{"compound": "tetragonal NbNi", "space_group": "P4/mmm", "method": "SG4", "electronic DOS in a window of about ±0.4 eV centered on the Fermi energy [states/eV per atom]": 0.913}
{"compound": "rhombohedral Ta₂Rh₂Cu₂Ni₃Pt₃", "space_group": "R3m", "system": "2 + 2 superlattice", "method": "r2SCAN meta-GGA", "electronic DOS in a window of about ±0.4 eV centered on the Fermi energy [states/eV per atom]": 0.890}
{"compound": "orthorhombic SrCaNi₂Sn₂Ge₄", "space_group": "Aem2", "system": "2 + 2 superlattice", "method": "r2SCAN meta-GGA", "electronic DOS in a window of about ±0.4 eV centered on the Fermi energy [states/eV per atom]": 0.331}
{"compound": "C15 NbCo2", "space_group": "Fd-3m", "method": "GGA-PBEsol", "electronic DOS in a window of about ±0.4 eV centered on the Fermi energy [states/eV per atom]": 1.505}
{"compound": "orthorhombic V₂FeRu", "space_group": "Pmmm", "system": "3 + 3 superlattice", "method": "GGA-PBEsol", "electronic DOS in a window of about ±0.4 eV centered on the Fermi energy [states/eV per atom]": 1.308, "near-EF spin polarization [%]": 26.71, "highest spin magnetic moment among all atomic sites [μB]": 1.273}
{"compound": "monoclinic Co₂V₂Se₃S₃", "space_group": "Pm", "system": "1 + 1 superlattice", "method": "WC", "electronic DOS in a window of about ±0.4 eV centered on the Fermi energy [states/eV per atom]": 0.616}
{"compound": "TaNbPt2Se6Te2", "space_group": "P3m1", "system": "1 + 1 superlattice", "method": "optB88-vdW", "electronic DOS in a window of about ±0.4 eV centered on the Fermi energy [states/eV per atom]": 0.358}
{"compound": "Hf2CoPd", "space_group": "Amm2", "method": "OFR2", "electronic DOS in a window of about ±0.4 eV centered on the Fermi energy [states/eV per atom]": 0.728}
{"compound": "MnPd2Si", "space_group": "Cmcm", "method": "GGA-PBEsol", "electronic DOS in a window of about ±0.4 eV centered on the Fermi energy [states/eV per atom]": 0.425, "near-EF spin polarization [%]": -23.90, "highest spin magnetic moment among all atomic sites [μB]": 3.725}
{"compound": "orthorhombic Sr₂LiAgIn₄Sn₂", "space_group": "Amm2", "system": "1 + 1 superlattice", "method": "TASK", "electronic DOS in a window of about ±0.4 eV centered on the Fermi energy [states/eV per atom]": 0.168}
{"compound": "tetragonal Ti₄CoCuAl₄", "space_group": "P4mm", "system": "2 + 2 superlattice", "method": "HSE06 hybrid DFT", "electronic DOS in a window of about ±0.4 eV centered on the Fermi energy [states/eV per atom]": 0.442}
{"compound": "rhombohedral TaSeS", "space_group": "R3̄m", "system": "2 + 2 superlattice", "method": "rev-vdW-DF2", "electronic DOS in a window of about ±0.4 eV centered on the Fermi energy [states/eV per atom]": 0.488}
{"compound": "tetragonal Pd₂NiPtSi₂", "space_group": "P4̄m2", "system": "1 + 1 superlattice", "method": "r2SCAN meta-GGA", "electronic DOS in a window of about ±0.4 eV centered on the Fermi energy [states/eV per atom]": 0.190}
{"compound": "rhombohedral TaWS₄", "space_group": "R3m", "system": "1 + 1 superlattice", "method": "DFT-LDA", "electronic DOS in a window of about ±0.4 eV centered on the Fermi energy [states/eV per atom]": 0.342}
{"compound": "tetragonal ordered Cr₂Al₀.₅Ga₀.₅", "space_group": "P4/mmm", "system": "1 + 1 superlattice", "method": "GGA-PBEsol", "remark": "doubtful", "electronic DOS in a window of about ±0.4 eV centered on the Fermi energy [states/eV per atom]": 0.631, "near-EF spin polarization [%]": 4.40, "Hill shear modulus [GPa]": 113.4, "highest spin magnetic moment among all atomic sites [μB]": 0.905, "VRH Poisson's ratio": 0.244, "longitudinal sound velocity vl (polycrystalline) [km s⁻¹]": 6.966}
{"compound": "1T-chromium ditelluride", "space_group": "P3̄m1", "method": "HSE06 hybrid DFT", "electronic DOS in a window of about ±0.4 eV centered on the Fermi energy [states/eV per atom]": 0.391, "near-EF spin polarization [%]": 11.64, "highest spin magnetic moment among all atomic sites [μB]": 3.337}
{"compound": "HfTi2N", "space_group": "Cmc21", "method": "GGA-PBEsol", "electronic DOS in a window of about ±0.4 eV centered on the Fermi energy [states/eV per atom]": 0.787}
{"compound": "FeSi2", "space_group": "P4/mmm", "method": "DFT-LDA", "electronic DOS in a window of about ±0.4 eV centered on the Fermi energy [states/eV per atom]": 0.401}
{"compound": "orthorhombic HfZrNi₄Si₄", "space_group": "Cmmm", "system": "1 + 1 superlattice", "method": "r2SCAN meta-GGA", "electronic DOS in a window of about ±0.4 eV centered on the Fermi energy [states/eV per atom]": 0.549}
{"compound": "hexagonal IrGe", "space_group": "P6₃/mmc", "method": "GGA-PBEsol", "electronic DOS in a window of about ±0.4 eV centered on the Fermi energy [states/eV per atom]": 0.359, "Hill shear modulus [GPa]": 71.88, "polycrystalline Young's modulus (Hill) [GPa]": 193.6, "C11 [GPa]": 251.4, "C12 [GPa]": 185.4, "C13 [GPa]": 153.6}
{"compound": "tetragonal Os₄Ga", "space_group": "I4/m", "method": "r2SCAN meta-GGA", "electronic DOS in a window of about ±0.4 eV centered on the Fermi energy [states/eV per atom]": 0.925}
{"compound": "tetragonal USbSe", "space_group": "P4/nmm", "method": "GGA-PBEsol", "electronic DOS in a window of about ±0.4 eV centered on the Fermi energy [states/eV per atom]": 1.887, "near-EF spin polarization [%]": 83.73, "highest spin magnetic moment among all atomic sites [μB]": 2.233, "measured": "ordered moment 1.5 μB (ZrSiS type, for U)"}
{"compound": "tetragonal LaYN₂", "space_group": "P4/nmm", "system": "2 + 2 superlattice", "method": "GGA-PBEsol", "electronic DOS in a window of about ±0.4 eV centered on the Fermi energy [states/eV per atom]": 0.101}
{"compound": "rhombohedral W₂Pd₄CdAu", "space_group": "R3̄m", "system": "1 + 1 superlattice", "method": "r2SCAN meta-GGA", "electronic DOS in a window of about ±0.4 eV centered on the Fermi energy [states/eV per atom]": 0.702}